First-principles data

| crystal | symmetry | case | theory | remark | result |
|---|---|---|---|---|---|
| tetragonal SrTiO3 | I4/mcm | Al on Ti's site next to Nb on Ti's site, charge 0, atom: O with 1 Al at 1.92 Å, 1 Nb at 1.96 Å and 4 Sr at 2.74 to 2.82 Å, 1.9 Å from the defect | r²SCAN ΔSCF | such values missed their lab check | O 1s binding energy shift with respect to the corresponding site in the pristine bulk 0.32 eV; O 1s core-level shift with respect to the site-averaged pristine bulk value 0.32 eV; initial-state contribution to the O 1s core-level shift relative to the same site in the perfect crystal 0.06 eV; core-hole screening component of the oxygen 1s XPS chemical shift vs. the same crystallographic site in the defect-free crystal 0.26 eV |
| indium gallium oxide (amorphous, 1 In per 2 Ga) | - | O atom (of a hydroxyl; neighbours Ga at 1.92 Å (which has 5 O), In at 2.10 Å (5 O); H at 0.971 Å; 0.97 Å from the defect) at interstitial H (charge +1; as a hydroxyl; nearest metals Ga at 2.4 Å, In at 2.6 Å, Ga at 3.1 Å, Ga at 3.2 Å and In at 3.2 Å), 1 eV broadening, energy scale calibrated to ZnO's measured peak | LAK with a full core hole on r²SCAN geometries | not checked against measurements; a learned potential made the glass; includes a lasting rearrangement of the glass | σ_abs at the only O K-edge peak 1.85 Mb |
| cleavage of CH4* into CH3* and H* on Ru(10-15) with 7.4 CH3 per nm² preadsorbed | - | 1.35 nm² cell | harmonic transition-state theory on optB88-vdW//rev-vdW-DF2 | the same calculation in rev-vdW-DF2 missed its lab check on clean surfaces' barriers | log₁₀ of the forward rate constant k_f (s⁻¹) at 200 °C 0.7; log₁₀ of the forward rate constant k_f (s⁻¹) at 300 °C 2.5; log₁₀ of the forward rate constant k_f (s⁻¹) at 400 °C 3.7; log₁₀(k_−1/s⁻¹), reverse step, per site with θ = 1 for each reacting adsorbate, T = 300 °C 10.1; log10 of the reactive uptake coefficient at 300 °C, excluding site blocking by the layer -8.7 |
| surface reaction BH2OC(CF3)(CHC(CF3)(O))(ads) → hfac(ads) + BH2(ads) on Rh(100) | - | hfac: hexafluoroacetylacetonate | rev-vdW-DF2 | this method missed its lab check | saddle-point energy with respect to the gaseous reactant -1.95 eV |
| the reaction Al(CH3)2ClI* → Al(CH3)2Cl* + I* on Al/Cu-terminated η2-CuAl(001) (axes b < c < a) | - | - | RPBE//rev-vdW-DF2 | this method puts whole depositions too far uphill | ΔE of reaction with adsorbates at infinite separation -0.24 eV |
| zinc-blende ZnS | F-43m | Sn on Zn's site | r²SCAN with HSE06 band edges | - | q_max (stable charge states) 2 e; lowest charge state that is stable 0.00 e |
| intermediate in the gas-phase ligand-exchange reaction Rh(CH3)3F3 + Al(CH3)3 → Rh(CH3)4F2 + Al(CH3)2F | - | doublet, whose only reacting bonds are the old Al-C and the new Al-F, off the path | ωB97X-D3(BJ) | - | r_Rh–F (bond cleaved in the reaction) 3.48 Å; Rh-F Mayer bond order (bond broken by the reaction) 0.00; r_Al–C (bond cleaved in the reaction) 2.36 Å; Al-C Mayer bond order (bond broken by the reaction) 0.45; d(Rh–C) for the bond formed by the reaction 4.62 Å; Mayer bond order of the Rh–C bond formed in the reaction 0.00 |
| cubic Cu | Fm-3m | Pd solute atom at the (100) surface, unreconstructed, with the step along [011], on the vicinal (9 -1 1) surface with terraces 11.4 Å wide, one Pd per 7.6 Å of step, with Pd in place of a top-layer Cu atom at the step's foot | GGA-PBEsol | converged only to about 0.04 eV | work function minus that of the bare surface 0.06 eV |
| (2×1)-reconstructed Ge(100) with OH/H-capped dimers (one of each per dimer, every OH on the same side of the row) after OH→F exchange of 3.1 per nm² | - | 1.28 nm² cell | RPBE//r²SCAN+rVV10 | r2SCAN+rVV10 missed its lab check on level shifts | shift of the vacuum level from the unmodified surface, relative to the potential deep in the slab 0.98 eV |
| aqueous Si-N scission with H2F3⁻ as the etching species (Si(CH3)(OH)2-NHSiH3 cluster for SiCN) | - | 3 further explicit waters, etchant at 1 mol/L, an alternative to the lowest path found, associative path | ωB97M-V/SMD//B3LYP-D4 | this method missed its lab check; ωB97M-V's Si-N barriers are far below those from measured etch rates | Gibbs free energy barrier at 25 °C (largest rise from the reactants or any preceding minimum) 62.3 kJ mol⁻¹ |
| gallium zinc oxide (amorphous, 1 Ga per 1 Zn) | - | Zn atom (bonded to 4 O at 1.91 to 2.09 Å), defect-free, quenched sample 5 | r²SCAN with semicore states | such values missed their lab check; a learned potential made the glass | electric quadrupole interaction constant C_Q(⁶⁷Zn) 24.0 MHz |
| cubic GaP | F-43m | N_P at the (111) CTB, a rotation twin, charge 0 | HSE06 on r²SCAN geometries (VASP) | not checked against measurements | segregation energy at the site closest to the fault plane (negative = bound) 0.005 eV; E_seg at the most stable site near the fault, negative for binding 0.001 eV |
| nucleophilic cleavage by F⁻ of the Si–N bond in the SiF3-NHSi(OH)3 cluster model of Si3N4 in aqueous media | - | 3 further explicit waters, etchant at 1 mol/L, associative path | ωB97M-V/C-PCM//B3LYP-D4 | this method missed its lab check | free energy of the pre-reaction complex with respect to the isolated reactants at 25 °C 5.7 kJ mol⁻¹; relative Gibbs energy of TS1 (Si-F formation, 25 °C, separated reactants taken as zero) 14.2 kJ mol⁻¹; Gibbs free energy of the first intermediate (adduct) relative to the separated reactants at 25 °C -42.4 kJ mol⁻¹; ΔG(separated reactants → transition state 2) for forming the Si–O bond at 25 °C -9.0 kJ mol⁻¹; ΔG of the second intermediate vs. separated reactants (adduct, 25 °C) -12.6 kJ mol⁻¹; Gibbs energy ΔG of transition state 3 (involving 2 hydrogen transfers) at 25 °C referenced to the reactants at infinite separation 7.0 kJ mol⁻¹ |
| clean (-111) face of ZrO2 in the monoclinic phase | - | C atom (in C4H10N; bonded to 2 H, N and C; one of 2 alike) of reacted Ta(NtBu)(NEt2)3 (split into C12H29N3Ta (on O and Zr) and C4H10N (on Zr)), coverage 0.56 per nm² | HSE06 ΔSCF on r²SCAN+rVV10 geometries | its lab check passed, but had no case like this; other products may be lower | BE(C 1s) relative to E_vac of the surface prior to adsorption (single-line experimental calibration) 290.18 eV |
| interstitial chlorine in amorphous indium gallium zinc oxide (In:Ga:Zn = 4:2:3) | - | - | HSE | a learned potential made the glass; not checked against measurements; a lower hop is often missed; one hop doesn't show how mobile it is | site-to-site standard deviation of the lowest single-hop migration barrier of Cl in charge state -1 0.31 eV |
| reaction Hf(CH3)2Cp2* → Hf(CH3)Cp2* + CH3* on Hf/N-terminated HfN(100) | - | - | optB88-vdW//rev-vdW-DF2 | the same calculation in rev-vdW-DF2 missed its lab check; an adsorbed state has a lower form, perhaps behind a barrier | E_TS − E_IS, with the adsorbed reactant as initial state 0.66 eV |
| gas-phase dissociative ionization e⁻ + InCl(OtBu) → In(OtBu)⁺ + Cl + 2 e⁻ | - | - | CCSD(T)//ωB97X-D3(BJ) | not checked against measurements | 0 K thermochemical threshold energy 10.25 eV |
| gas-phase protolysis Ti(N(CH3)2)2Cl2 + CH3OH → Ti(N(CH3)2)(CH3O)Cl2 + HN(CH3)2 | - | - | PBE0-D3(BJ)//ωB97X-D3(BJ) | the same calculation in ωB97M-V missed its lab check on activation energies | ΔH‡(298 K) relative to separated reactants on the singlet surface -9.0 kJ mol⁻¹ |
| adsorbed HCl on CoAl(110) (mixed Al/Co termination, H precoverage 6.6 nm⁻²) | - | 0.91 nm² cell | RPBE//rev-vdW-DF2 | the same calculation in rev-vdW-DF2 missed its lab check on clean surfaces | adsorption energy (negative values indicate binding) -0.03 eV; ΔΔE_ads vs. clean surface (positive = weaker binding) -0.02 eV |
| H3PO4 attack on the Si-O bond of the cluster Si(OH)3-OCH3 representing deposited SiO2, aqueous phase | - | 3 further explicit waters, etchant at 1 mol/L, associative path | PBE0-D3(BJ)/SMD//B3LYP-D4 | this method missed its lab check | Gibbs free energy barrier at 25 °C (largest rise from the reactants or any preceding minimum) 62.5 kJ mol⁻¹; log10 of the per-bond transition state theory rate in s⁻¹ at 25 °C in 1 M etchant 1.8 |
| amorphous InGaZnO4 surface model (OH coverage = 6.9 nm⁻²) | - | band of the bend of OH bonded to Ga and In (the highest in wavenumber of 4 such; one mode per cell) at the reacting site after the step O-H* + WF6 → O-WF5* + HF, 1.2 nm² cell | r²SCAN+rVV10 | not checked against measurements; one small patch, and a learned potential made the glass; the product may have lower forms | infrared intensity per cell for polarization perpendicular to the surface 5.3 km/mol |
| short-circuited Mo(110)/wurtzite Al0.67Sc0.33N(0001)/Mo(110) capacitor | - | 8 cation planes thick, ordered alloy with zigzag chains of the rarer cation, bcc Mo strained to fit the film, abrupt single-domain model, with Al in place of all the outermost cations at its top interface, polarized toward the top interface | RPBE on r²SCAN+rVV10 geometries | the same calculation in HSE06 missed its lab check | electron Schottky barrier height with polarization pointing away from the interface 0.80 eV; Schottky barrier for electrons Φ_Bn (P toward the contact) 1.19 eV; φ_Bp at the interface where P points from the electrode into the film 2.14 eV; Φ_p (P pointing toward the interface) 1.74 eV |
| gas-phase dissociative ionization e⁻ + VH(vinyl)3 → VH(vinyl)2 + C2H3⁺ + 2 e⁻ | - | - | ωB97M-V//ωB97X-D3(BJ) | not checked against measurements; unsure, as CCSD(T) disagrees | 0 K thermochemical threshold energy 10.49 eV |
| cubic TaC | Fm-3m | Ar interstitial, most stable site, Ar taken from Ar gas | r²SCAN+rVV10 on rescaled r²SCAN geometries | not checked against measurements; the small cell strains the interstitial, raising its energy | E_sol (no ZPE) 14.11 eV; zero-point-corrected dissolution energy (zero-point term from r²SCAN) 14.16 eV |
| La-doped orthorhombic Pbcn Hf0.75Zr0.25O2 with 6.25% of cation sites doped and charge-compensating O vacancies on 1.56% of O sites | - | stress-free, one quasi-random Hf23Zr7La2O63 cell | r²SCAN+rVV10 | not checked against measurements | shortest pseudocubic lattice parameter 4.999 Å; median of the three pseudocubic lattice parameters 5.210 Å; maximum pseudocubic lattice parameter 5.627 Å |
| indium gallium oxide (amorphous, 1 In per 1 Ga) | - | O atom (bonded to 2 In and 1 Ga; 2.24 Å from the defect) at an O vacancy (charge +2; the missing O was bonded to 1 In and 2 Ga; nearest metals In at 2.2 Å, Ga at 2.4 Å, Ga at 2.8 Å, In at 2.9 Å and In at 3.4 Å) | LAK on r²SCAN geometries | such values missed their lab check; a learned potential made the glass; includes a lasting rearrangement of the glass | C_Q(¹⁷O) 4.13 MHz |
| sapphire (Al2O3) | - | substitutional Ge impurity at the Al site, net spin 1 μB at charge 0 and 0 μB at charge -1 | HISS | one charge is never the lowest (negative U); this method missed its lab check | (-/0) defect level above the top of the valence band 5.91 eV; (-/0) defect level below the bottom of the conduction band 3.53 eV |
| N diffusion into the Al/Ru-terminated RuAl(110) surface | - | the most weakly bound atom of an adsorbed layer of 5.3 N atoms/nm² (4 per cell), with the others left on the surface, from its most stable site on the surface to that up to 2.15 Å deep | RPBE on rescaled rev-vdW-DF2 geometries | not checked against measurements | ZPE-uncorrected overall barrier 1.41 eV |
| MoO2Br2(a) → MoO2Br(a) + Br(a) on the Mo(110) surface with a preadsorbed zinc density of 14.3 atoms/nm² | - | 1.12 nm² cell | harmonic transition-state theory on RPBE//rev-vdW-DF2 | may be too fast, as any rise to the separated fragments isn't counted | log₁₀ of the forward rate constant k_f (s⁻¹) at 200 °C 13.0; log₁₀ of the forward rate constant k_f (s⁻¹) at 300 °C 12.9; log₁₀ of the forward rate constant k_f (s⁻¹) at 400 °C 12.9; log₁₀ of the surface reaction probability per collision from the gas phase at 300 °C -5.4 |
| Mn at the Si site of the Σ5 (310) symmetric tilt grain boundary about [001] in fluorite CoSi2 | - | 1.12 solute atoms per nm² | LDA | a lower structure may exist | magnetic moment of the Mn impurity 3.06 Bohr magnetons |
| cubic Ta | Im-3m | Rh randomly substituted for Ta, 3.0 per 100 lattice sites | GGA-PBEsol | - | electronic density of states at the Fermi energy, N(E_F) 1.1 states/(eV atom) |
| wurtzite GaN | - | complex formed by a N vacancy defect and a substitutional Ca impurity at the Ga site, in its lowest form at each charge | DD-r²SCAN | not checked against measurements | lowest principal elastic dipole moment at charge +2 and E_F = E_v (positive sign: defect expands the lattice) 12.0 eV; intermediate principal component of the defect elastic dipole in charge state +2, Fermi energy at the valence-band maximum, positive for a defect that expands the host 21.8 eV; largest principal value of the elastic dipole tensor in charge state +2 with the Fermi level at the VBM (positive for lattice expansion) 22.5 eV |